ωB97X-D3(BJ) gives the product adduct in the gas-phase ligand-exchange reaction of PtF6 with BH3 to give PtHF5 and BH2F (spin multiplicity 3) a scissile Pt–F bond distance of 3.04 Å, a MBO of the Pt–F bond that breaks in the reaction of 0.02, a scissile B–H bond distance of 3.99 Å, a MBO of the B–H bond that breaks in the reaction of 0.00, a r(Pt–H) for the bond made in the reaction of 1.51 Å and a Pt-H Mayer bond order (bond formed by the reaction) of 0.90.